{"compound": "InCdBiBr4Cl2", "space_group": "No. 5", "method": "HSE06", "average distance from Cl to its 2 nearest neighbors [Å]": 2.703, "average distance from Br to its 2 nearest neighbors [Å]": 2.830}
{"compound": "RbCdYBr3Cl3", "space_group": "P1", "method": "HSE06", "average distance from Cl to its 2 nearest neighbors [Å]": 2.661}
{"compound": "ScBr2Cl", "space_group": "No. 1", "method": "r2SCAN+D3(BJ)", "average distance from Cl to its 2 nearest neighbors [Å]": 2.496}
{"compound": "RbCdYBrCl5", "space_group": "No. 1", "method": "HSE06", "average distance from Cl to its 2 nearest neighbors [Å]": 2.652}